{"formula": "Ag2BaF12", "sg": "P-4m2, no. 115", "xc": "vdW-DF-cx", "remark": "doubtful", "hole conductivity effective mass (directional harmonic mean) [m0]": 2.131}
{"formula": "CuYBaSe3", "sg": "Cmcm, no. 63", "xc": "GGA-PBEsol", "theoretical largest energy gap near the Fermi level [eV]": 0.814, "theoretical HOMO-LUMO gap [eV]": 0.814}